Computed values

We ran B3LYP-D4/C-PCM on the first intermediate in the aqueous cleavage of the Ge-Ge bond of Ge(OH)3-GeH3 (a cluster model of germanium) by water (helped by H3PO4) (3 further explicit waters, etchant at 1 mol/L, associative path; at this point: adduct) and found that its internuclear distance of the scissile Ge–Ge bond to the leaving group is 2.436 Å.

When the second transition state in the aqueous cleavage of the Ge-Ge bond of GeH(GeH3)2-GeH3 (a cluster model of germanium) by NH2O⁻ (3 further explicit waters, etchant at 1 mol/L, direct path with no adduct; at this point: H transfer) is calculated with B3LYP-D4/C-PCM, the internuclear distance of the scissile Ge–Ge bond to the leaving group is 4.348 Å and the imaginary frequency magnitude is 1258 cm⁻¹.

When the second intermediate in the aqueous cleavage of the Ge-Ge bond of Ge(OGeH3)2(GeH3)-GeH3 (a cluster model of germanium under its native oxide) by OH⁻ (3 further explicit waters, etchant at 1 mol/L, associative path; at this point: with the bond broken and a new group on the center) is calculated with B3LYP-D4/C-PCM, the internuclear distance of the scissile Ge–Ge bond to the leaving group is 4.129 Å.